Calculated properties

VASP (PBEsol) run on Ru Σ7(21-30) with B and Zr finished: γGB = -0.426 J/m2, solute embrittlement potency (EP) = 0.240 eV per solute, grain-boundary expansion eGB = 0.983 Å